First-principles data

- Ca2InSn2 (P4/mbm): r2SCAN interband part of Im ε(ω) at a photon energy of 3 eV 12, interband part of Im ε(ω) at a photon energy of 5 eV 6.5
- BaAl3Ge2 (C2/m): r2SCAN interband part of Im ε(ω) at a photon energy of 3 eV 25, interband part of Im ε(ω) at a photon energy of 5 eV 6.7